{"formula": "AlIn2GaTe2Se2", "sg": "C2", "xc": "DFT-LDA", "theoretical E_g [eV]": 0.00}
{"formula": "GeSiN2O", "sg": "Cm", "case": "(010) surface, 4.5 Å film", "xc": "DFT (PBE)", "theoretical E_g [eV]": 0.60}
{"formula": "orthorhombic BiNbTe₄(1 1 0) surface", "sg": "Imma", "case": "film thickness 8.5 Å", "xc": "AM05", "remark": "doubtful: it includes the strain energy of another functional's geometry", "surface formation energy [J/m^2]": 0.20}
{"formula": "trigonal WMoS₃Te", "sg": "P3m1", "case": "In_W, 1 out of 4", "xc": "rev-vdW-DF2", "substitutional energy [eV]": 4.31}
{"formula": "rhombohedral GaAlN₂(112̄0) surface", "sg": "R3m", "case": "film thickness 7.8 Å", "xc": "DFT (PBE)", "electron affinity [eV]": 3.68}
{"formula": "trigonal InGaAlN₃(112̄0) surface", "sg": "P3m1", "case": "film thickness 9.9 Å", "xc": "DFT-LDA", "remark": "doubtful: it includes the strain energy of another functional's geometry", "surface formation energy [J/m^2]": 1.69}
{"formula": "trigonal barium disilicide", "sg": "P3̄m1", "case": "neutral v_Si, 54 atoms per supercell", "xc": "r2SCAN meta-GGA", "mean density of states in a window of roughly ±0.4 eV centred on E_F [states/eV per atom]": 0.320}
{"formula": "cubic Si₇C", "sg": "P4̄3m", "case": "neutral Cᵢ, supercell of 32 atoms, under silicon-rich conditions", "xc": "DFT (PBE)", "defect formation energy [eV]": 0.13}
{"formula": "zincblende scandium mononitride", "xc": "DFT (PBE)", "maximum phonon frequency at Γ (simulation cell) [1/cm]": 598.2}
{"formula": "FeB-type hafnium monosilicide(0 0 1) surface", "case": "film thickness 7.8 Å", "xc": "PW91", "remark": "doubtful: it includes the strain energy of another functional's geometry", "surface formation energy [J/m^2]": 2.28}
{"formula": "trigonal NbMo₂(101̄0) surface", "sg": "P3̄m1", "case": "film thickness 7.7 Å", "xc": "WC", "mean density of states in a window of roughly ±0.2 eV centred on E_F [states/eV per atom]": 0.843}
{"formula": "LiSn₂As₂", "case": "slab model of the (112̄0) surface, ca. 8 Å thick", "xc": "HSE03", "remark": "doubtful: this k-mesh is coarse for a metal", "work function Φ [eV]": 4.02}
{"formula": "TiCoNiSi2", "sg": "I-4m2", "case": "(100) surface, 3.6 Å film", "xc": "DFT-LDA", "work function Φ [eV]": 4.48}
{"formula": "rhombohedral CaInAs", "sg": "R3m", "xc": "PET-OMAD-S (machine-learned potential)", "volume per atom [Å3/atom]": 26.6}
{"formula": "MoO₂ (molybdenum dioxide)", "case": "nanosheet", "xc": "r2SCAN meta-GGA", "E_vac − E_VBM [eV]": 6.94}
{"formula": "tetragonal TiWRh₂(1 1 0) surface", "sg": "P4/mmm", "case": "film thickness 3.9 Å", "xc": "DFT (PBEsol)", "average distance from each atom to its closest neighbor [Å]": 2.516, "z_max − z_min of the slab's atomic positions [Å]": 2.374, "shortest interatomic distance [Å]": 2.488}